Simulation summary

Formula & Space group & Method & Result \\
\hline
CsPuH2Br8 & P-1 & r²SCAN+rVV10 shifted to the HSE06 gap & refractive index at 589 nm (at 27° from c) 1.98; refractive index at 589 nm (at 55° from a) 2.03; refractive index at 589 nm (at 26° from b) 2.09 \\
Ba4O10Ru3 & Cmce, No. 64 & r²SCAN shifted to the HSE06 gap & refractive index at 589 nm (along a) 1.94; refractive index at 589 nm (along b) 2.65; refractive index at 589 nm (along c) 2.15 \\
C19H10O3 & P-1 & r²SCAN+rVV10 shifted to the HSE06 gap & refractive index at 589 nm (at 3° from a) 1.59; refractive index at 589 nm (at 44° from b) 2.32; refractive index at 589 nm (at 27° from c) 2.44 \\
GeN4SnZn2 & I-4, No. 82 & r²SCAN shifted to the HSE06 gap & refractive index at 589 nm (across c) 2.68; refractive index at 589 nm (along c) 2.69 \\
CdCsRbSn & P2_1/m, No. 11 & r²SCAN shifted to the HSE06 gap & refractive index at 589 nm (at 32° from c) 2.90; refractive index at 589 nm (along b) 3.71; refractive index at 589 nm (at 49° from a) 4.48 \\
LiMn2O6Sb & R3, No. 146 & r²SCAN+U shifted to the HSE06 gap & refractive index at 589 nm (across c) 3.49; refractive index at 589 nm (along c) 3.15 \\
C10H14Cl4N4Zn & C2/c, No. 15 & r²SCAN+rVV10 shifted to the HSE06 gap & refractive index at 589 nm (at 26° from a) 1.65; refractive index at 589 nm (along b) 1.83; refractive index at 589 nm (at 20° from c) 1.89 \\
Li2Sc2NpS6 & C2/m & r²SCAN shifted to the HSE06 gap & refractive index at 589 nm (perpendicular to the ab plane) 2.34; refractive index at 589 nm (along a) 2.58; refractive index at 589 nm (along b) 2.59 \\